We ran r2SCAN with a full core hole on an O atom (neighbours Ga at 1.91 Å (which has 5 O), In at 2.07 Å (5 O), In at 2.12 Å (5 O); 2.42 Å from the defect) at an O vacancy (charge +2; the missing O was bonded to 3 In and 1 Zn; nearest metals In at 2.2 Å, In at 2.3 Å, In at 2.6 Å, Zn at 2.7 Å and Ga at 3.1 Å) in amorphous InGaZnO4 (cooled at 3 K/ps) (1 eV broadening, energy scale calibrated to ZnO's measured peak) (remark: such values missed their lab check; a learned potential made the glass) and found that its onset energy of the oxygen K-edge NEXAFS spectrum at the 0.25 Mb level is 531.51 eV, its O K-edge XAS intensity-weighted average energy (IWAE, 528–548 eV) is 538.41 eV, its oxygen K-edge absorption peak energy (1st of 5 peaks) is 532.7 eV, its energy of the 2nd of 5 maxima in the oxygen K-edge X-ray absorption spectrum is 534.4 eV, its E_peak (O K-edge absorption, peak 3 of 5) is 536.8 eV and its position of the 4th of 5 absorption peaks at the O K edge is 538.1 eV.
We ran r2SCAN with a full core hole on an O atom (neighbours Ga at 1.82 Å (which has 4 O), Ga at 1.95 Å (5 O), Zn at 1.98 Å (4 O)) in non-crystalline Ga-Zn oxide of metal composition Ga:Zn = 2:1 (pristine structure from quench run 4, 1 eV line broadening, absolute energy scale set by the measured peak of ZnO) (remark: such values missed their lab check; a learned potential made the glass) and found that its onset energy of the oxygen K-edge NEXAFS spectrum at the 0.25 Mb level is 532.15 eV, its O K-edge XAS intensity-weighted average energy (IWAE, 528–548 eV) is 538.82 eV, its oxygen K-edge absorption peak energy (1st of 2 peaks) is 534.0 eV and its energy of the 2nd of 2 maxima in the oxygen K-edge X-ray absorption spectrum is 541.4 eV.
We ran LAK with a full core hole on r2SCAN geometries on an O atom (of a hydroxyl; neighbours Ga at 1.90 Å (which has 5 O), Zn at 2.02 Å (4 O); H at 0.973 Å; 0.97 Å from the defect) at interstitial H (charge +1; as a hydroxyl; nearest metals Ga at 2.4 Å, Ga at 2.4 Å, Zn at 2.5 Å, Zn at 2.6 Å and Zn at 2.9 Å) in non-crystalline Ga-Zn oxide of metal composition Ga:Zn = 1:1 (1 eV broadening, energies calibrated against the measured ZnO peak) (remark: such values missed their lab check; a learned potential made the glass) and found that its onset energy of the oxygen K-edge NEXAFS spectrum at the 0.25 Mb level is 533.68 eV, its O K-edge XAS intensity-weighted average energy (IWAE, 528–548 eV) is 539.78 eV, its oxygen K-edge absorption peak energy (1st of 2 peaks) is 535.7 eV and its energy of the 2nd of 2 maxima in the oxygen K-edge X-ray absorption spectrum is 539.5 eV.
When an O atom (neighbours Ga at 1.91 Å (which has 5 O), Ga at 1.92 Å (4 O), Ga at 1.96 Å (4 O); 2.16 Å from the defect) at an O vacancy (charge +2; the missing O was bonded to 3 Ga; nearest metals Ga at 1.9 Å, Ga at 2.4 Å, Ga at 2.7 Å, Ga at 3.0 Å and Ga at 3.2 Å) in amorphous Ga2O3 (1 eV broadening, energies calibrated against the measured ZnO peak) is calculated with r2SCAN with a full core hole (remark: such values missed their lab check; a learned potential made the glass), the onset energy of the oxygen K-edge NEXAFS spectrum at the 0.25 Mb level is 532.81 eV, the O K-edge XAS intensity-weighted average energy (IWAE, 528–548 eV) is 538.48 eV, the oxygen K-edge absorption peak energy (1st of 3 peaks) is 534.2 eV, the energy of the 2nd of 3 maxima in the oxygen K-edge X-ray absorption spectrum is 537.6 eV and the E_peak (O K-edge absorption, peak 3 of 3) is 541.5 eV.
We ran LAK with a full core hole on r2SCAN geometries on an O atom (neighbours Ga at 1.77 Å (which has 4 O), Ga at 1.79 Å (5 O)) in non-crystalline Ga-Zn oxide of metal composition Ga:Zn = 5:1 (pristine structure from quench run 1, 1 eV line broadening, absolute energy scale set by the measured peak of ZnO) (remark: such values missed their lab check; a learned potential made the glass) and found that its onset energy of the oxygen K-edge NEXAFS spectrum at the 0.25 Mb level is 531.66 eV, its O K-edge XAS intensity-weighted average energy (IWAE, 528–548 eV) is 538.52 eV, its oxygen K-edge absorption peak energy (1st of 2 peaks) is 533.9 eV and its energy of the 2nd of 2 maxima in the oxygen K-edge X-ray absorption spectrum is 537.3 eV.
When an O atom (neighbours Zn at 1.93 Å (which has 4 O), Zn at 1.96 Å (4 O), Zn at 1.99 Å (5 O), Zn at 2.10 Å (5 O)) in non-crystalline Ga-Zn oxide of metal composition Ga:Zn = 1:5 (pristine structure from quench run 3, 1 eV line broadening, absolute energy scale set by the measured peak of ZnO) is calculated with LAK with a full core hole on r2SCAN geometries (remark: such values missed their lab check; a learned potential made the glass), the onset energy of the oxygen K-edge NEXAFS spectrum at the 0.25 Mb level is 531.87 eV, the O K-edge XAS intensity-weighted average energy (IWAE, 528–548 eV) is 538.69 eV, the oxygen K-edge absorption peak energy (1st of 4 peaks) is 534.7 eV, the energy of the 2nd of 4 maxima in the oxygen K-edge X-ray absorption spectrum is 537.7 eV, the E_peak (O K-edge absorption, peak 3 of 4) is 540.1 eV and the position of the 4th of 4 absorption peaks at the O K edge is 546.6 eV.
We ran LAK with a full core hole on r2SCAN geometries on an O atom (neighbours Ga at 1.83 Å (which has 4 O), Zn at 1.89 Å (4 O), In at 2.08 Å (5 O)) in amorphous In-Ga-Zn oxide (In:Ga:Zn = 1:2:1) (defect-free, quenched sample 6, 1 eV broadening, energy scale calibrated to ZnO's measured peak) (remark: such values missed their lab check; a learned potential made the glass) and found that its onset energy of the oxygen K-edge NEXAFS spectrum at the 0.25 Mb level is 531.93 eV, its O K-edge XAS intensity-weighted average energy (IWAE, 528–548 eV) is 538.42 eV and its position of the only O K-edge absorption peak is 536.4 eV.
When an O atom (neighbours Zn at 1.97 Å (which has 4 O), Zn at 1.97 Å (5 O), In at 2.16 Å (5 O), In at 2.21 Å (5 O); 3.61 Å from the defect) at an O vacancy (charge +2; the missing O was bonded to 2 In and 2 Zn; nearest metals Zn at 2.1 Å, Zn at 2.3 Å, In at 2.4 Å, In at 2.4 Å and Zn at 2.8 Å) in non-crystalline In-Zn oxide of metal composition In:Zn = 1:2 (1 eV broadening, energies calibrated against the measured ZnO peak) is calculated with r2SCAN with a full core hole (remark: such values missed their lab check; a learned potential made the glass; includes a lasting rearrangement of the glass), the onset energy of the oxygen K-edge NEXAFS spectrum at the 0.25 Mb level is 531.77 eV, the O K-edge XAS intensity-weighted average energy (IWAE, 528–548 eV) is 538.33 eV, the oxygen K-edge absorption peak energy (1st of 2 peaks) is 535.6 eV and the energy of the 2nd of 2 maxima in the oxygen K-edge X-ray absorption spectrum is 541.5 eV.
When an O atom (neighbours Ga at 1.88 Å (which has 4 O), Ga at 1.91 Å (5 O), Ga at 2.07 Å (5 O)) in amorphous In-Ga oxide (In:Ga = 1:5) (defect-free, quenched sample 3, 1 eV broadening, energy scale calibrated to ZnO's measured peak) is calculated with r2SCAN with a full core hole (remark: such values missed their lab check; a learned potential made the glass), the onset energy of the oxygen K-edge NEXAFS spectrum at the 0.25 Mb level is 532.40 eV, the O K-edge XAS intensity-weighted average energy (IWAE, 528–548 eV) is 538.54 eV, the oxygen K-edge absorption peak energy (1st of 3 peaks) is 534.4 eV, the energy of the 2nd of 3 maxima in the oxygen K-edge X-ray absorption spectrum is 540.1 eV and the E_peak (O K-edge absorption, peak 3 of 3) is 545.1 eV.
When an O atom (of a hydroxyl; neighbours Ga at 1.92 Å (which has 4 O), Ga at 1.98 Å (4 O); H at 0.977 Å; 0.98 Å from the defect) at interstitial H (charge +1; as a hydroxyl; nearest metals Ga at 2.4 Å, Ga at 2.5 Å, Ga at 2.5 Å, Ga at 2.6 Å and In at 3.2 Å) in non-crystalline In-Ga oxide of metal composition In:Ga = 1:1 (1 eV broadening, energies calibrated against the measured ZnO peak) is calculated with r2SCAN with half a core hole (remark: such values missed their lab check; a learned potential made the glass), the onset energy of the oxygen K-edge NEXAFS spectrum at the 0.25 Mb level is 534.32 eV, the O K-edge XAS intensity-weighted average energy (IWAE, 528–548 eV) is 540.26 eV and the position of the only O K-edge absorption peak is 540.1 eV.
When an O atom (of a hydroxyl; neighbours Ga at 1.97 Å (which has 5 O), Ga at 1.99 Å (6 O); H at 0.970 Å; 0.97 Å from the defect) at interstitial H (charge +1; as a hydroxyl; nearest metals Ga at 2.5 Å, Ga at 2.5 Å, Ga at 2.7 Å, Ga at 3.3 Å and Ga at 3.5 Å) in non-crystalline In-Ga oxide of metal composition In:Ga = 1:2 (1 eV broadening, energies calibrated against the measured ZnO peak) is calculated with r2SCAN with half a core hole (remark: such values missed their lab check; a learned potential made the glass), the onset energy of the oxygen K-edge NEXAFS spectrum at the 0.25 Mb level is 534.84 eV, the O K-edge XAS intensity-weighted average energy (IWAE, 528–548 eV) is 540.45 eV, the oxygen K-edge absorption peak energy (1st of 3 peaks) is 536.8 eV, the energy of the 2nd of 3 maxima in the oxygen K-edge X-ray absorption spectrum is 540.9 eV and the E_peak (O K-edge absorption, peak 3 of 3) is 546.1 eV.
We ran r2SCAN with half a core hole on an O atom (neighbours Ga at 1.91 Å (which has 4 O), Zn at 1.96 Å (4 O), Zn at 2.11 Å (4 O), In at 2.20 Å (5 O); 2.18 Å from the defect) at an O vacancy (charge +2; the missing O was bonded to 3 Ga and 1 Zn; nearest metals Ga at 2.1 Å, Ga at 2.3 Å, Ga at 2.3 Å, Zn at 2.4 Å and Ga at 3.0 Å) in amorphous oxide with a metal composition of In:Ga:Zn = 1:3:2 (1 eV broadening, energies calibrated against the measured ZnO peak) (remark: such values missed their lab check; a learned potential made the glass) and found that its onset energy of the oxygen K-edge NEXAFS spectrum at the 0.25 Mb level is 532.05 eV, its O K-edge XAS intensity-weighted average energy (IWAE, 528–548 eV) is 538.91 eV, its oxygen K-edge absorption peak energy (1st of 2 peaks) is 534.6 eV and its energy of the 2nd of 2 maxima in the oxygen K-edge X-ray absorption spectrum is 544.3 eV.
When an O atom (neighbours Zn at 1.90 Å (which has 4 O), In at 2.08 Å (5 O), In at 2.15 Å (6 O), In at 2.28 Å (6 O)) in amorphous oxide with a metal composition of In:Ga:Zn = 2:1:3 (pristine structure from quench run 3, 1 eV line broadening, absolute energy scale set by the measured peak of ZnO) is calculated with r2SCAN with half a core hole (remark: such values missed their lab check; a learned potential made the glass), the onset energy of the oxygen K-edge NEXAFS spectrum at the 0.25 Mb level is 531.70 eV, the O K-edge XAS intensity-weighted average energy (IWAE, 528–548 eV) is 538.85 eV, the oxygen K-edge absorption peak energy (1st of 5 peaks) is 533.7 eV, the energy of the 2nd of 5 maxima in the oxygen K-edge X-ray absorption spectrum is 535.8 eV, the E_peak (O K-edge absorption, peak 3 of 5) is 539.7 eV and the position of the 4th of 5 absorption peaks at the O K edge is 542.5 eV.
When the mean spectrum of 8 random O atoms in amorphous oxide with a metal composition of In:Ga:Zn = 3:2:1 (pristine structure from quench run 5, 1 eV line broadening, absolute energy scale set by the measured peak of ZnO) is calculated with LAK with a full core hole on r2SCAN geometries (remark: such values missed their lab check; a learned potential made the glass), the onset energy of the oxygen K-edge NEXAFS spectrum at the 0.25 Mb level is 531.89 eV, the O K-edge XAS intensity-weighted average energy (IWAE, 528–548 eV) is 538.36 eV and the position of the only O K-edge absorption peak is 534.0 eV.
We ran LAK with a full core hole on r2SCAN geometries on an O atom (neighbours Zn at 1.96 Å (which has 4 O), In at 2.11 Å (5 O), In at 2.23 Å (6 O), In at 2.46 Å (5 O); 2.14 Å from the defect) at an O vacancy (charge +2; the missing O was bonded to 2 In and 1 Ga; nearest metals In at 1.7 Å, Ga at 2.1 Å, In at 2.5 Å, Ga at 2.8 Å and Zn at 3.0 Å) in amorphous oxide with a metal composition of In:Ga:Zn = 2:3:1 (1 eV broadening, energies calibrated against the measured ZnO peak) (remark: such values missed their lab check; a learned potential made the glass; includes a lasting rearrangement of the glass) and found that its onset energy of the oxygen K-edge NEXAFS spectrum at the 0.25 Mb level is 531.36 eV, its O K-edge XAS intensity-weighted average energy (IWAE, 528–548 eV) is 538.09 eV, its oxygen K-edge absorption peak energy (1st of 2 peaks) is 532.5 eV and its energy of the 2nd of 2 maxima in the oxygen K-edge X-ray absorption spectrum is 538.3 eV.
When an O atom (neighbours In at 2.10 Å (which has 3 O), In at 2.10 Å (5 O), In at 2.24 Å (6 O); 2.3 Å from the defect) at an O vacancy (charge 0; the missing O was bonded to 4 In; nearest metals In at 1.4 Å, In at 2.0 Å, In at 2.4 Å, In at 2.8 Å and Zn at 3.7 Å) in amorphous In-Zn oxide (In:Zn = 2:1) (1 eV broadening, energy scale calibrated to ZnO's measured peak) is calculated with LAK with a full core hole on r2SCAN geometries (remark: such values missed their lab check; a learned potential made the glass), the onset energy of the oxygen K-edge NEXAFS spectrum at the 0.25 Mb level is 530.74 eV, the O K-edge XAS intensity-weighted average energy (IWAE, 528–548 eV) is 538.25 eV, the oxygen K-edge absorption peak energy (1st of 5 peaks) is 532.0 eV, the energy of the 2nd of 5 maxima in the oxygen K-edge X-ray absorption spectrum is 533.4 eV, the E_peak (O K-edge absorption, peak 3 of 5) is 537.4 eV and the position of the 4th of 5 absorption peaks at the O K edge is 545.1 eV.
We ran r2SCAN with a full core hole on an O atom (of a hydroxyl; neighbours Ga at 1.89 Å (which has 4 O), In at 2.35 Å (6 O), Zn at 2.38 Å (5 O); H at 0.970 Å; 0.97 Å from the defect) at interstitial H (charge +1; as a hydroxyl; nearest metals Ga at 2.4 Å, In at 2.7 Å, Ga at 3.0 Å, Zn at 3.1 Å and Ga at 3.4 Å) in amorphous oxide with a metal composition of In:Ga:Zn = 1:4:1 (1 eV broadening, energies calibrated against the measured ZnO peak) (remark: such values missed their lab check; a learned potential made the glass) and found that its onset energy of the oxygen K-edge NEXAFS spectrum at the 0.25 Mb level is 533.78 eV, its O K-edge XAS intensity-weighted average energy (IWAE, 528–548 eV) is 539.46 eV, its oxygen K-edge absorption peak energy (1st of 2 peaks) is 536.4 eV and its energy of the 2nd of 2 maxima in the oxygen K-edge X-ray absorption spectrum is 539.8 eV.
We ran r2SCAN with half a core hole on an O atom (of a hydroxyl; neighbours Zn at 2.01 Å (which has 4 O), Zn at 2.08 Å (4 O), Zn at 2.14 Å (5 O); H at 0.974 Å; 0.97 Å from the defect) at interstitial H (charge +1; as a hydroxyl; nearest metals Zn at 2.5 Å, Zn at 2.5 Å, Zn at 2.5 Å, Zn at 2.6 Å and Zn at 2.8 Å) in amorphous In-Ga-Zn oxide (In:Ga:Zn = 5:1:6) (1 eV broadening, energy scale calibrated to ZnO's measured peak) (remark: such values missed their lab check; a learned potential made the glass; includes a lasting rearrangement of the glass) and found that its onset energy of the oxygen K-edge NEXAFS spectrum at the 0.25 Mb level is 534.36 eV, its O K-edge XAS intensity-weighted average energy (IWAE, 528–548 eV) is 539.80 eV and its position of the only O K-edge absorption peak is 539.1 eV.
We ran r2SCAN with a full core hole on an O atom (of a hydroxyl; neighbours Zn at 2.06 Å (which has 4 O), Zn at 2.07 Å (4 O), In at 2.18 Å (6 O); H at 0.979 Å; 0.98 Å from the defect) at interstitial H (charge +1; as a hydroxyl; nearest metals Zn at 2.3 Å, Zn at 2.5 Å, Zn at 2.5 Å, Zn at 2.5 Å and In at 2.6 Å) in amorphous In-Zn oxide (In:Zn = 1:3) (1 eV broadening, energy scale calibrated to ZnO's measured peak) (remark: such values missed their lab check; a learned potential made the glass) and found that its onset energy of the oxygen K-edge NEXAFS spectrum at the 0.25 Mb level is 533.61 eV, its O K-edge XAS intensity-weighted average energy (IWAE, 528–548 eV) is 539.22 eV, its oxygen K-edge absorption peak energy (1st of 2 peaks) is 535.5 eV and its energy of the 2nd of 2 maxima in the oxygen K-edge X-ray absorption spectrum is 537.4 eV.
When an O atom (neighbours Zn at 1.92 Å (which has 4 O), Zn at 1.95 Å (4 O), In at 2.02 Å (5 O)) in amorphous In-Ga-Zn oxide (In:Ga:Zn = 1:1:2) (defect-free, quenched sample 5, 1 eV broadening, energy scale calibrated to ZnO's measured peak) is calculated with LAK with a full core hole on r2SCAN geometries (remark: such values missed their lab check; a learned potential made the glass), the onset energy of the oxygen K-edge NEXAFS spectrum at the 0.25 Mb level is 530.84 eV, the O K-edge XAS intensity-weighted average energy (IWAE, 528–548 eV) is 538.57 eV, the oxygen K-edge absorption peak energy (1st of 4 peaks) is 532.6 eV, the energy of the 2nd of 4 maxima in the oxygen K-edge X-ray absorption spectrum is 534.7 eV, the E_peak (O K-edge absorption, peak 3 of 4) is 538.2 eV and the position of the 4th of 4 absorption peaks at the O K edge is 545.4 eV.
When an O atom (of a hydroxyl; neighbours In at 2.14 Å (which has 5 O), In at 2.27 Å (6 O), In at 2.42 Å (6 O); H at 1.015 Å; 1.02 Å from the defect) at interstitial H (charge +1; as a hydroxyl; nearest metals In at 2.5 Å, In at 2.6 Å, In at 2.7 Å, In at 2.8 Å and In at 2.9 Å) in amorphous In2O3 (1 eV broadening, energy scale calibrated to ZnO's measured peak) is calculated with r2SCAN with half a core hole (remark: such values missed their lab check; a learned potential made the glass), the onset energy of the oxygen K-edge NEXAFS spectrum at the 0.25 Mb level is 533.10 eV, the O K-edge XAS intensity-weighted average energy (IWAE, 528–548 eV) is 539.58 eV, the oxygen K-edge absorption peak energy (1st of 2 peaks) is 535.1 eV and the energy of the 2nd of 2 maxima in the oxygen K-edge X-ray absorption spectrum is 540.0 eV.
When the mean spectrum of 8 random O atoms in amorphous In-Ga-Zn oxide (In:Ga:Zn = 1:3:6) (defect-free, quenched sample 8, 1 eV broadening, energy scale calibrated to ZnO's measured peak) is calculated with LAK with a full core hole on r2SCAN geometries (remark: such values missed their lab check; a learned potential made the glass), the onset energy of the oxygen K-edge NEXAFS spectrum at the 0.25 Mb level is 532.04 eV, the O K-edge XAS intensity-weighted average energy (IWAE, 528–548 eV) is 538.52 eV and the position of the only O K-edge absorption peak is 534.8 eV.
When an O atom (neighbours Ga at 1.87 Å (which has 4 O), Zn at 1.97 Å (4 O), Zn at 2.03 Å (4 O), Zn at 2.43 Å (5 O); 2.29 Å from the defect) at an O vacancy (charge +2; the missing O was bonded to 1 Ga and 2 Zn; nearest metals Zn at 2.0 Å, Ga at 2.0 Å, Zn at 2.2 Å, Ga at 3.2 Å and Zn at 3.2 Å) in amorphous Ga-Zn oxide (Ga:Zn = 1:2) (1 eV broadening, energy scale calibrated to ZnO's measured peak) is calculated with r2SCAN with half a core hole (remark: such values missed their lab check; a learned potential made the glass; includes a lasting rearrangement of the glass), the onset energy of the oxygen K-edge NEXAFS spectrum at the 0.25 Mb level is 532.01 eV, the O K-edge XAS intensity-weighted average energy (IWAE, 528–548 eV) is 538.47 eV, the oxygen K-edge absorption peak energy (1st of 2 peaks) is 535.5 eV and the energy of the 2nd of 2 maxima in the oxygen K-edge X-ray absorption spectrum is 539.2 eV.
We ran r2SCAN with half a core hole on an O atom (of a hydroxyl; neighbours In at 2.18 Å (which has 5 O), In at 2.20 Å (6 O), Zn at 2.38 Å (5 O); H at 0.998 Å; 1.0 Å from the defect) at interstitial H (charge +1; as a hydroxyl; nearest metals Zn at 2.4 Å, Ga at 2.4 Å, In at 2.4 Å, In at 2.5 Å and Zn at 2.6 Å) in amorphous oxide with a metal composition of In:Ga:Zn = 5:1:3 (1 eV broadening, energies calibrated against the measured ZnO peak) (remark: such values missed their lab check; a learned potential made the glass) and found that its onset energy of the oxygen K-edge NEXAFS spectrum at the 0.25 Mb level is 533.06 eV, its O K-edge XAS intensity-weighted average energy (IWAE, 528–548 eV) is 539.77 eV, its oxygen K-edge absorption peak energy (1st of 3 peaks) is 535.3 eV, its energy of the 2nd of 3 maxima in the oxygen K-edge X-ray absorption spectrum is 539.1 eV and its E_peak (O K-edge absorption, peak 3 of 3) is 540.6 eV.
We ran LAK with a full core hole on r2SCAN geometries on an O atom (neighbours Zn at 1.90 Å (which has 4 O), Zn at 1.98 Å (4 O), Zn at 2.00 Å (4 O), In at 2.13 Å (5 O)) in non-crystalline In-Zn oxide of metal composition In:Zn = 1:1 (pristine structure from quench run 7, 1 eV line broadening, absolute energy scale set by the measured peak of ZnO) (remark: such values missed their lab check; a learned potential made the glass) and found that its onset energy of the oxygen K-edge NEXAFS spectrum at the 0.25 Mb level is 532.27 eV, its O K-edge XAS intensity-weighted average energy (IWAE, 528–548 eV) is 538.66 eV, its oxygen K-edge absorption peak energy (1st of 3 peaks) is 535.1 eV, its energy of the 2nd of 3 maxima in the oxygen K-edge X-ray absorption spectrum is 537.8 eV and its E_peak (O K-edge absorption, peak 3 of 3) is 542.4 eV.
We ran r2SCAN with half a core hole on an O atom (neighbours Zn at 1.96 Å (which has 4 O), Zn at 2.00 Å (4 O), Zn at 2.12 Å (4 O), In at 2.24 Å (6 O)) in non-crystalline In-Zn oxide of metal composition In:Zn = 1:5 (pristine structure from quench run 6, 1 eV line broadening, absolute energy scale set by the measured peak of ZnO) (remark: such values missed their lab check; a learned potential made the glass) and found that its onset energy of the oxygen K-edge NEXAFS spectrum at the 0.25 Mb level is 531.21 eV, its O K-edge XAS intensity-weighted average energy (IWAE, 528–548 eV) is 538.61 eV, its oxygen K-edge absorption peak energy (1st of 2 peaks) is 533.6 eV and its energy of the 2nd of 2 maxima in the oxygen K-edge X-ray absorption spectrum is 538.8 eV.
We ran r2SCAN with a full core hole on an O atom (neighbours Ga at 1.88 Å (which has 5 O), Zn at 2.08 Å (4 O), Zn at 2.10 Å (5 O), In at 2.15 Å (5 O)) in amorphous oxide with a metal composition of In:Ga:Zn = 2:1:1 (pristine structure from quench run 7, 1 eV line broadening, absolute energy scale set by the measured peak of ZnO) (remark: such values missed their lab check; a learned potential made the glass) and found that its onset energy of the oxygen K-edge NEXAFS spectrum at the 0.25 Mb level is 531.99 eV, its O K-edge XAS intensity-weighted average energy (IWAE, 528–548 eV) is 538.82 eV, its oxygen K-edge absorption peak energy (1st of 3 peaks) is 534.2 eV, its energy of the 2nd of 3 maxima in the oxygen K-edge X-ray absorption spectrum is 537.7 eV and its E_peak (O K-edge absorption, peak 3 of 3) is 543.6 eV.